{"formula": "N_O in low-density a-InGaZnO4 (5.53 g/cm³)", "case": "site: O, original bonds: O–Zn 1.84 Å, O–Zn 1.87 Å, O–In 2.11 Å", "xc": "r²SCAN", "remark": "a learned potential made the glass; not checked against measurements, and a related check on crystals missed; one site in one model; may include the glass's own relaxation", "(1+/1-) level relative to the valence band maximum [eV]": 1.01}
{"formula": "wurtzite AlN", "sg": "P63mc", "case": "Ti on Al's site next to interstitial H, in its lowest form at each charge", "xc": "HSE", "remark": "not checked against measurements", "(0/1-) level relative to the valence band maximum [eV]": 4.14, "pressure dependence of the (0/-1) level above EV, d(ET − EV)/dP [meV/GPa]": 19, "pressure coefficient of the energy separation from the (0/-1) level up to the CBM [meV/GPa]": 25}
{"formula": "zinc-blende ZnSe", "case": "point defect C_Se", "xc": "HSE", "remark": "the host's gap may be too narrow", "(0/1-) level relative to the valence band maximum [eV]": 0.49, "(0/1-) level's depth below the conduction band minimum [eV]": 1.93, "(1-/2-) level relative to the valence band maximum [eV]": 1.24, "(1-/2-) level's depth below the conduction band minimum [eV]": 1.18}
{"formula": "wurtzite gallium(III) nitride", "sg": "P6_3mc", "case": "Va_N–Va_Ga, spin-polarized, total moment 1 μB at charge state -1 and 0 μB at charge state -2", "xc": "r²SCAN", "remark": "this method missed its lab check", "(1-/2-) level relative to the valence band maximum [eV]": 1.34, "(1-/2-) level's depth below the conduction band minimum [eV]": 1.03}